Simulation summary

DD-PBE0 on HSE06 geometries predicts that the N vacancy in β-silicon nitride (charge 0, spin 1/2, on the N site with 3 Si at a mean 1.73 Å, about Cs symmetry, nucleus: N with 3 Si at 1.72 to 1.75 Å, 4.59 Å from the atom with the most spin) has an isotropic ¹⁴N hyperfine coupling a of 19.8 MHz, an axial ¹⁴N hyperfine coupling b (A∥ = a + 2b) of 2.86 MHz, a quadrupole coupling eQVzz/h of ¹⁴N of -2.25 MHz and a net spin on the atom (in its Voronoi cell) of 0.058 electrons.